Computed values

Ga₃Al₂PAs₄ (No. 8), (010) surface plane, 8.0 Å film | PBEsol | CBM depth below vacuum 4.20 eV
Cd3S2Te (Fdd2), (010) surface, 6.4 Å film | LDA | CBM depth below vacuum 4.22 eV
AuCuSeS3 (P21/m), (001) surface, 7.6 Å film | r2SCAN | CBM depth below vacuum 4.51 eV
4H-Ge, (101̄1) surface plane, 10.9 Å film, hydrogen-capped | LDA | CBM depth below vacuum 3.90 eV
In₂TeS (No. 31), (110) surface plane, 12.5 Å film | PBEsol | CBM depth below vacuum 4.10 eV
PbHg₄Se₅ (No. 44), (100) surface plane, 8.8 Å film | PBEsol | CBM depth below vacuum 4.20 eV
BaScAuTe₃ (No. 63), (110) surface plane, 8.3 Å film | LDA | CBM depth below vacuum 3.68 eV
Ba2SnTe3 (C2/c), (001) surface, 18.1 Å film | HISS | CBM depth below vacuum 2.12 eV
NbSe₂Br₂ (No. 12), two-dimensional structure, 2 layers | MS1 | CBM depth below vacuum 3.95 eV
Sb2STe2 (Pm), sheet, 2 layers | MS-B86bl (remark: doubtful) | CBM depth below vacuum 4.65 eV
Rb₂PdF₃Br (No. 38), (110) surface plane, 5.4 Å film | r2SCAN+rVV10 (remark: doubtful: the cells may differ in a second way, such as a distortion that only some of them made, so their differences needn't come from the stated change) | CBM depth below vacuum 3.39 eV
WSTe, sheet | rev-vdW-DF2 | CBM depth below vacuum 3.84 eV
Hf₂RuPdBi₂ (No. 122), (010) surface plane, 4.5 Å film | v2-sregTM | CBM depth below vacuum 3.89 eV
PtTe (No. 131), (101) surface plane, 13.6 Å film | r2SCAN | CBM depth below vacuum 4.85 eV
Ga₄P₃Sb (No. 8), (010) surface plane, 5.9 Å film | HSE06 | CBM depth below vacuum 4.71 eV
GaVO₄ (No. 63), (110) surface plane, 13.8 Å film | PBEsol | CBM depth below vacuum 3.88 eV
Zr₄SnSe₁₀ (No. 12), two-dimensional structure, 1 layer | HSE12s | CBM depth below vacuum 5.33 eV
Ga₂Al₃AsSb₄ (No. 8), (010) surface plane, 4.3 Å film | r2SCAN | CBM depth below vacuum 3.64 eV
MgZnTe₂ (No. 33), (010) surface plane, 8.9 Å film | r2SCAN | CBM depth below vacuum 2.98 eV
SnSi₂Ge₃ (No. 12), (100) surface plane, 17.2 Å film, hydrogen-capped | LAK | CBM depth below vacuum 3.57 eV
GaAlBi₂ (No. 160), (112̄0) surface plane, 4.5 Å film | r2SCAN | CBM depth below vacuum 3.64 eV
Mg2Zn3S4Te (R3m), (11-20) surface, 7.9 Å film | HSE06 | CBM depth below vacuum 3.14 eV
NaBC (No. 194), (112̄0) surface plane, 4.2 Å film | LDA | CBM depth below vacuum 2.86 eV
Ag2HgSnS3Te (Cm), (010) surface, 4.1 Å film | r2SCAN | CBM depth below vacuum 4.87 eV
Sr2AsCl (R-3m), (11-20) surface, 6.7 Å film | r2SCAN | CBM depth below vacuum 2.67 eV
K₂PbSeTe (No. 11), (010) surface plane, 11.3 Å film | HSEsol | CBM depth below vacuum 2.47 eV
Cd₂HgSe₂Te (No. 44), (010) surface plane, 11.1 Å film | optB86b-vdW | CBM depth below vacuum 4.71 eV
CuP₂BiSe₆ (No. 148), two-dimensional structure, 1 layer | rev-vdW-DF2 (remark: doubtful) | CBM depth below vacuum 4.77 eV
ZnTe, (110) surface plane, 4.3 Å film | r2SCAN | CBM depth below vacuum 2.90 eV [lab value: ZnTe (F-43m): electron affinity = 3.5 eV (300 K)]
Ag₃AuS₂ (No. 72), (010) surface plane, 6.3 Å film | r2SCAN | CBM depth below vacuum 3.14 eV
Mn₂GeI₆, neutral manganese-on-germanium antisite (Mn_Ge) in a sheet, 36-atom cell | r2SCAN+rVV10 (remark: not the ground state) | CBM depth below vacuum 3.66 eV
TiRhAs, (110) slab, about 8 Å thick (on the ordered crystal's own axes) | HSE06 | CBM depth below vacuum 3.77 eV